Simulation summary

Task: estimate the DD-RSH-CAM result for a Pb atom occupying a Ga lattice site in rhombohedral ZnInGaO$_{4}$ [R3m] (remark: a lower state may be missing; a charge may not be stable; this method missed its lab check on levels).
Answer: zero-phonon line energy E$_{ZPL}$ for capture of a hole by the defect with charge 0 3.75 eV, structural relaxation energy after a defect of charge 0 captures a hole 1.00 eV, average phonon energy for hole capture in charge state 0 73 meV, S (Huang–Rhys, lower bound) for h⁺ capture at q = 0 13.8, classical barrier for nonradiative hole capture in charge state 0 1.88 eV and PL peak position for radiative hole capture by the 0 charge state 2.74 eV

Task: estimate the DD-RSH-CAM result for Cr on Ga's site in zinc-blende GaAs [F-43m] (remark: may be too deep; this method missed its lab check on levels).
Answer: zero-phonon line (ZPL) for electron capture at q = 0 1.09 eV, reorganization energy for electron capture by the q = 0 defect 0.17 eV, average phonon energy for electron capture in charge state 0 24 meV, lower limit on the Huang–Rhys factor for electron capture by a center of charge 0 7.0, classical electron capture barrier for charge state 0 1.27 eV and emission peak energy for radiative electron capture in charge state 0 0.92 eV

Q: What does r²SCAN with HSE06 band edges give for a Fe atom occupying a Mg lattice site in rutile MgF$_{2}$ (remark: this method missed its lab check on levels)?
A: The zero-phonon line (ZPL) for electron capture at q = +1 is 5.03 eV, the reorganization energy for electron capture by the q = +1 defect is 1.65 eV, the average phonon energy for electron capture in charge state +1 is 66 meV, the lower limit on the Huang–Rhys factor for electron capture by a center of charge +1 is 25.1, the classical electron capture barrier for charge state +1 is 1.73 eV and the 300 K emission peak width (FWHM) for capture of a CBM electron by the +1 charge state is 0.84 eV.

Task: estimate the r²SCAN with HSE06 band edges result for Sn on Ca's site in CaF2 [Fm-3m].
Answer: zero-phonon line (ZPL) for electron capture at q = +2 4.97 eV, reorganization energy for electron capture by the q = +2 defect 2.20 eV, average phonon energy for electron capture in charge state +2 58 meV, lower limit on the Huang–Rhys factor for electron capture by a center of charge +2 37.7, classical electron capture barrier for charge state +2 0.87 eV and 300 K emission peak width (FWHM) for capture of a CBM electron by the +2 charge state 0.94 eV

Q: What does r²SCAN with HSE06 band edges give for Mo at an interstitial site in α-quartz GeO$_{2}$ (remark: a lower state may be missing; an unsure finite-size correction)?
A: The zero-phonon line energy E$_{ZPL}$ for capture of a hole by the defect with charge +2 is 2.95 eV, the structural relaxation energy after a defect of charge +2 captures a hole is 2.50 eV, the average phonon energy for hole capture in charge state +2 is 32 meV and the classical barrier for nonradiative hole capture in charge state +2 is 0.02 eV.

Q: What does DD-RSH-CAM give for a Br atom occupying a C lattice site in 4H-SiC [P6$_{3}$mc] (on the 2b site with 4 Si neighbours at a mean 1.88 Å)?
A: The zero-phonon line energy E$_{ZPL}$ for capture of a hole by the defect with charge +2 is 1.90 eV, the structural relaxation energy after a defect of charge +2 captures a hole is 0.41 eV, the average phonon energy for hole capture in charge state +2 is 73 meV, the S (Huang–Rhys, lower bound) for h⁺ capture at q = +2 is 5.6, the classical barrier for nonradiative hole capture in charge state +2 is 1.37 eV and the PL peak position for radiative hole capture by the +2 charge state is 1.49 eV.

Task: estimate the HSE result for a vanadium atom occupying a Hf lattice site in orthorhombic HfO$_{2}$ [Pca2$_{1}$] (remark: this method missed its lab check on levels).
Answer: zero-phonon line (ZPL) for electron capture at q = 0 3.59 eV, reorganization energy for electron capture by the q = 0 defect 1.51 eV, average phonon energy for electron capture in charge state 0 75 meV, lower limit on the Huang–Rhys factor for electron capture by a center of charge 0 20.2, classical electron capture barrier for charge state 0 0.72 eV and emission peak energy for radiative electron capture in charge state 0 2.09 eV

Task: estimate the r²SCAN with HSE06 band edges result for B on Si's site in β-Si3N4 [P63/m] (remark: this method missed its lab check on levels).
Answer: zero-phonon line (ZPL) for electron capture at q = 0 4.73 eV, reorganization energy for electron capture by the q = 0 defect 0.81 eV, average phonon energy for electron capture in charge state 0 93 meV, lower limit on the Huang–Rhys factor for electron capture by a center of charge 0 8.6, classical electron capture barrier for charge state 0 4.79 eV and 300 K emission peak width (FWHM) for capture of a CBM electron by the 0 charge state 0.66 eV

Q: What does r²SCAN with HSE06 band edges + a polaron self-interaction correction give for a Ta atom occupying a Ga lattice site in GaN?
A: The zero-phonon line energy E$_{ZPL}$ for capture of a hole by the defect with charge +1 is 2.81 eV, the structural relaxation energy after a defect of charge +1 captures a hole is 0.55 eV, the average phonon energy for hole capture in charge state +1 is 81 meV, the S (Huang–Rhys, lower bound) for h⁺ capture at q = +1 is 6.8, the classical barrier for nonradiative hole capture in charge state +1 is 2.31 eV and the emission FWHM at room temperature for hole capture in charge state +1 is 0.52 eV.

Q: What does r²SCAN+rVV10 with HSE06 band edges give for Fe on Ge's site in cristobalite-like GeSe2 [I-42d] (remark: this method missed its lab check on levels)?
A: The zero-phonon line (ZPL) for electron capture at q = 0 is 1.64 eV, the reorganization energy for electron capture by the q = 0 defect is 0.18 eV, the average phonon energy for electron capture in charge state 0 is 26 meV, the lower limit on the Huang–Rhys factor for electron capture by a center of charge 0 is 6.9, the classical electron capture barrier for charge state 0 is 3.05 eV and the 300 K emission peak width (FWHM) for capture of a CBM electron by the 0 charge state is 0.23 eV.

Q: What does HSE give for Na on Al's site in In3AlAs4 [P-43m] (an ordered alloy) (remark: may be too deep; not converged with the cell's size; a charge may not be stable)?
A: The zero-phonon line (ZPL) for electron capture at q = -1 is 0.53 eV, the reorganization energy for electron capture by the q = -1 defect is 0.26 eV, the average phonon energy for electron capture in charge state -1 is 15 meV, the lower limit on the Huang–Rhys factor for electron capture by a center of charge -1 is 17.2 and the classical electron capture barrier for charge state -1 is 0.07 eV.

Q: What does r²SCAN with HSE06 band edges give for an Ir atom occupying a Si lattice site in α-quartz SiO$_{2}$ [P3$_{2}$21]?
A: The zero-phonon line energy E$_{ZPL}$ for capture of a hole by the defect with charge -1 is 4.47 eV, the structural relaxation energy after a defect of charge -1 captures a hole is 0.92 eV, the average phonon energy for hole capture in charge state -1 is 98 meV, the S (Huang–Rhys, lower bound) for h⁺ capture at q = -1 is 9.4, the classical barrier for nonradiative hole capture in charge state -1 is 3.44 eV and the emission FWHM at room temperature for hole capture in charge state -1 is 0.72 eV.

Task: estimate the r²SCAN with HSE06 band edges result for Mn on a lattice site in cubic C [Fd-3m] (remark: this method missed its lab check on levels).
Answer: zero-phonon line energy E$_{ZPL}$ for capture of a hole by the defect with charge -1 3.13 eV, structural relaxation energy after a defect of charge -1 captures a hole 0.02 eV and emission FWHM at room temperature for hole capture in charge state -1 0.08 eV

Q: What does DD-RSH-CAM give for a Sn atom occupying a Ti lattice site in rutile TiO$_{2}$ [P4$_{2}$/mnm] (remark: not converged with the cell's size)?
A: The zero-phonon line (ZPL) for electron capture at q = +1 is 3.38 eV, the reorganization energy for electron capture by the q = +1 defect is 1.35 eV, the average phonon energy for electron capture in charge state +1 is 57 meV, the lower limit on the Huang–Rhys factor for electron capture by a center of charge +1 is 23.6, the classical electron capture barrier for charge state +1 is 0.76 eV and the emission peak energy for radiative electron capture in charge state +1 is 2.03 eV.

Task: estimate the HSE result for a C atom occupying an Al lattice site in CuAu-I Ga$_{0.5}$Al$_{0.5}$As (an ordered alloy) (remark: a charge may not be stable; this method missed its lab check on levels).
Answer: zero-phonon line energy E$_{ZPL}$ for capture of a hole by the defect with charge 0 1.38 eV, structural relaxation energy after a defect of charge 0 captures a hole 0.18 eV, average phonon energy for hole capture in charge state 0 29 meV, S (Huang–Rhys, lower bound) for h⁺ capture at q = 0 6.1, classical barrier for nonradiative hole capture in charge state 0 1.98 eV and PL peak position for radiative hole capture by the 0 charge state 1.20 eV

Task: estimate the r²SCAN with HSE06 band edges + a polaron self-interaction correction result for a Li atom occupying an Al lattice site in AlN.
Answer: zero-phonon line (ZPL) for electron capture at q = -1 3.45 eV, reorganization energy for electron capture by the q = -1 defect 0.79 eV, average phonon energy for electron capture in charge state -1 76 meV, lower limit on the Huang–Rhys factor for electron capture by a center of charge -1 10.4, classical electron capture barrier for charge state -1 2.23 eV and 300 K emission peak width (FWHM) for capture of a CBM electron by the -1 charge state 0.61 eV